HfIrGe [P63mc], neutral Hf vacancy, 36-atom cell by BEEF-vdW → DOS within ~0.4 eV of EF 0.613 states/eV per atom
monoclinic Y6CoCu5 [No. 12], Li_Cu defect (site 2 of 3), 1 in 10 by HSE06 hybrid DFT → DOS within ~0.4 eV of EF 0.560 states/eV per atom